Task: estimate the PBEsol result for PtPdTe4 (P21/c) (+2.4% uniaxial strain along [001]).
Answer: strain energy 3.031 meV/atom and uniaxial stress (+ tensile, − compressive) 1.622 GPa